When a dilute P impurity in titanium monosilicide [Cmcm] is calculated with r²SCAN (remark: it replaces Si; with a chemical potential of -0.54 eV for the replaced atom), the solution enthalpy referenced to the pure solute element is -0.99 eV.
We ran r²SCAN on a dilute Sb solute in alpha-Ti [P63/mmc] (remark: it replaces Ti) and found that its solution enthalpy referenced to the pure solute element is -1.35 eV, its solution energy at the solubility limit is 0.42 eV, its ΔV on adding the solute is 2.5 Å³ per solute atom and its E_bind of the solute with its most strongly bound neighboring vacancy is 0.31 eV.
When a dilute Cu solute in ThCr2Si2-type BaRu2As2 [I4/mmm] is calculated with r²SCAN (remark: it replaces Ru; with a chemical potential of -0.48 eV for the replaced atom), the solution enthalpy referenced to the pure solute element is 0.38 eV.
We ran r²SCAN on a dilute Pt impurity in Cr₆CN₂ [P-31m] (remark: it replaces Cr; with a chemical potential of 0.0 eV for the replaced atom) and found that its solution enthalpy referenced to the pure solute element is 1.32 eV.
When a dilute Cu solute in Ta2GaC MAX phase [P63/mmc] is calculated with r²SCAN (remark: it replaces Ga; with a chemical potential of -0.21 eV for the replaced atom), the solution enthalpy referenced to the pure solute element is 0.61 eV.
We ran r²SCAN on a dilute Si impurity in CoGa₃ [P4₂/mnm] (remark: it replaces Ga; with a chemical potential of -0.14 eV for the replaced atom) and found that its solution enthalpy referenced to the pure solute element is 0.33 eV.
When a dilute Ru impurity in tau-manganese aluminum [P4/mmm] is calculated with r²SCAN (remark: it replaces Mn; with a chemical potential of -0.49 eV for the replaced atom), the solution enthalpy referenced to the pure solute element is -1.08 eV.
When a dilute Te impurity in chalcopyrite copper indium diselenide [I-42d] is calculated with r²SCAN (remark: it replaces Se; with a chemical potential of -0.87 eV for the replaced atom), the solution enthalpy referenced to the pure solute element is -0.36 eV.